Simulation summary

AlTi in P4/mmm, randomly distributed Al vacancies, 2.9 defects per 100 lattice sites, i.e. 6% of the Al sublattice by DFT-PBEsol → root mean square deviation (RMSD) of atomic positions from the lattice sites 0.03 angstrom, largest principal strain against the perfect crystal at equal volume (in any cell, uncertain by up to 2 points) 1.1 %
W in Im-3m, randomly placed interstitial O atoms, 3.0 per 100 lattice sites by DFT-PBEsol → root mean square deviation (RMSD) of atomic positions from the lattice sites 0.08 angstrom, largest principal strain against the perfect crystal at equal volume (in any cell, uncertain by up to 2 points) 0.4 %, mean number of tungsten neighbours around an interstitial 4.1